DFT results

## tetragonal Zr4TaZn3 (#123)
DFT-r2SCAN results
E_f: -0.19 eV/atom

## Sr4Sb3 (I-43d)
r2SCAN+rVV10 results
E_f: -1.23 eV/atom

## orthorhombic BaPd2Zn (#59)
DFT-r2SCAN results
electric field gradient V_zz at Ba: -11.2 ×10²¹ V/m²
(V_xx − V_yy)/V_zz at the Ba site: 0.60
Ba NQCC (absolute value): 63.8 MHz
highest NQR transition frequency for Ba: 33.8 MHz
electric field gradient V_zz at Pd: 9.17 ×10²¹ V/m²
(V_xx − V_yy)/V_zz at the Pd site: 0.10

## triclinic (H3O)C2O2Cl2F·5H2O (#2)
r2SCAN+rVV10 shifted to the HSE06 gap results
absorption threshold for vertical transitions at α = 1 μm⁻¹: 6.57 eV
computed absorption onset relative to the band gap: 0.04 eV
absorption threshold for vertical transitions at α = 10 μm⁻¹: 6.93 eV
absorption coefficient at 589 nm from direct transitions: 0.00 per μm
ideal solar cell efficiency η (thickness L = 0.5 μm, direct absorption): 0.0 %

## trigonal caesium hexahydroperoxostannate (#147)
r2SCAN+rVV10 results
distance to the convex hull: 221 meV per atom
cohesive energy per atom: 3.39 eV/atom
volumetric mass density: 3.93 g/cm^3
formation energy per atom including spin-orbit coupling: -0.851 eV/atom

## rhombohedral manganese diselenide (#166)
r2SCAN+rVV10 results
saturation magnetisation μ_0M_s: 0.54 T
spin polarization at the Fermi level: 93 %
observed: MnSe2 (P-3m1): saturation moment per atom 1.3 μB (monolayer, film, approximate, MBE-grown on GaSe-seeded GaAs)

## hexagonal W3Se2S4 (#187)
r2SCAN+rVV10 shifted to the HSE06 gap results
n(E ⊥ c) at 589 nm: 4.72
refractive index at 589 nm for light polarized along c: 3.03

## BaMg6In6 (Immm)
DFT-r2SCAN results
average Bader volume of Ba: 28.6 Å³
average Bader volume of Mg: 8.9 Å³
average Bader volume of In: 40.6 Å³

## LaCrSi (Pnma)
r2SCAN + SOC results
MAE per unit volume: 0.21 MJ/m³
E_MCA: 0.088 meV per magnetic atom

## tetragonal ZnGa3Al12 (#123)
DFT-r2SCAN results
CIE L*: 96
CIELAB red-green coordinate a*: 0.00
b* value: -1
colour coordinate C* (CIELAB): 1

## MgRuGa (I4mm)
DFT-r2SCAN results
λ_dip (reflectance): 620 nm
reflectance at the dip: 41 %

## MgPdAuIn (F-43m)
DFT-r2SCAN results
interband imaginary permittivity ε″ at 0.5 eV: 53
interband imaginary permittivity ε″ at 0.75 eV: 24
interband imaginary permittivity ε″ at 1 eV: 7.5
interband imaginary permittivity ε″ at 1.25 eV: 3.6
interband imaginary permittivity ε″ at 1.5 eV: 2.1
interband imaginary permittivity ε″ at 2 eV: 3.7